First-principles data

Calculations on manganese distannide (I4/mcm) with DFT (r2SCAN) (remark: with spin-orbit coupling) yield a formation energy ΔEcp relative to the most competing phases of 52 meV atom⁻¹.
Calculations on Nd₃Pt₈Ga₃(401̄) (C2/m) with DFT (r2SCAN) yield a work function of 3.58 eV.